Simulation summary

Task: estimate the ωB97M-V//ωB97X-D3(BJ) result for the gas-phase dissociative electron attachment e⁻ + IrCp(CO)(SMe2) → Ir(CO)(SMe2)⁻ + Cp (remark: not checked against measurements).
Answer: thermodynamic threshold energy at 0 K 3.08 eV

Q: What does DFT (r2SCAN) give for the metal with the most spin at an O vacancy (charge +1) in In2O3 in the amorphous phase (remark: not checked against measurements; a learned potential made the glass; this method's Ga and In couplings were 30 to 70% too small in two measured radicals; the isotropic part lacks core polarization; such forms are almost never the stable ones; most sites may ionize in a larger cell)?
A: The isotropic ¹¹⁵In hyperfine coupling (mean over 6 sites where that is In) is 2450 MHz, the lowest ¹¹⁵In Fermi contact hyperfine coupling over 6 sites where the metal in question is In is 1735 MHz, the ¹¹⁵In isotropic hyperfine constant A_iso (highest of the 6 sites at which that atom is In) is 3465 MHz and the scatter (1σ) of the isotropic ¹¹⁵In hyperfine coupling (over 6 sites where that is In) is 745 MHz.